In₄ZnTi₅ (P4/mmm, tetragonal) was studied in r2SCAN, where its number of 5p electrons per indium atom in filled states equals 2.5 and its occupied In 5p band centre relative to EF equals -3.21 eV. SrK₄Cl₆ (R-3c, rhombohedral) was studied in HSE06, where its theoretical E_gap equals 6.45 eV. Within r2SCAN, RuMoV (P4/nmm, tetragonal) is found to have an average Bader volume per V atom of 9.7 Å^3, an average Bader volume per Mo atom of 15.8 Å^3 and an average Bader volume per Ru atom of 17.1 Å^3. Within r2SCAN, Al₂Pt₉Mo (P4/mmm, tetragonal) is found to have a net spin moment of 0.00 μB/atom. PdNi₃La₂As₄ (P-4m2, tetragonal) was studied in r2SCAN, where its bulk modulus K equals 122 GPa. Within r2SCAN, SnErGe (Cmcm, orthorhombic) is found to have a dip position in the reflection spectrum of 470 nm and a reflectivity at the dip of 49 %. Within r2SCAN, lanthanum iron oxyarsenide (LaFeAsO) (P4/nmm, tetragonal) is found to have an effective mass of electrons of 0.87 m_0. MnSbSe₂ (P2₁/m, monoclinic) was studied in HSE06, where its theoretical E_gap equals 0.00 eV. LTON (LaTiO₂N) (I2₁2₁2₁, orthorhombic) was studied in r2SCAN, where its electron DOS mass mde equals 1.6 m_0, its effective density of states in the conduction band at 300 K equals 5.3e+19 cm⁻³, its E_CB2 − E_CB1 equals 0.01 eV, its hole effective mass equals 1.0 m_0, its mdh* equals 3.0 m_0 and its effective valence band density of states (300 K) equals 1.3e+20 cm⁻³. Al₃Ag₇La₂ (P2/m, monoclinic) was studied in r2SCAN, where its mean atomic volume equals 20.4 Å^3/atom. Au₄SiSb (P-1, triclinic) was studied in r2SCAN, where its average Bader charge of Au equals -0.38 e, its average Bader charge of Si equals 0.98 e and its average Bader charge of Sb equals 0.55 e. Within r²SCAN+rVV10, P2Te4O13 (P21/c) is found to have a hole mass 24° off the bc-plane normal of 1.8 m_0, a hole eff. mass (b direction) of 2.4 m_0 and a m*h (4° off [10−1]) of 6.6 m_0. Within r2SCAN, Ca₂CoC₂N₂ (Ibam, orthorhombic) is found to have a number of 3d electrons per cobalt atom in filled states of 7.8, an occupied Co 3d band centre relative to EF of -2.76 eV, a number of 2p electrons per carbon atom in filled states of 2.9, an occupied C 2p band centre relative to EF of -6.30 eV, a number of 2p electrons per nitrogen atom in filled states of 4.2 and an occupied N 2p band centre relative to EF of -5.66 eV. Within r²SCAN+rVV10, C₁₀H₁₃NO₅ (P-1, triclinic) is found to have a formation energy per atom of -0.47 eV per atom. Yb₄AmO₁₀B₃ (Cm, monoclinic) was studied in r2SCAN, where its average Bader volume per Yb atom equals 14.4 Å^3, its average Bader volume per Am atom equals 20.7 Å^3, its average Bader volume per B atom equals 1.7 Å^3 and its average Bader volume per O atom equals 15.0 Å^3. Zn₁₀Au₄Ag (R-3m, rhombohedral) was studied in r2SCAN, where its plasma energy equals 8.13 eV, its RMS Fermi velocity equals 12.2 ×10⁵ m/s, its figure of merit ρ0λ equals 9.47 ×10⁻¹⁶ Ω m², its ħω_p,min equals 7.17 eV, its largest principal plasma frequency equals 8.57 eV and its resistivity × MFP along the best axis equals 8.63 ×10⁻¹⁶ Ω m².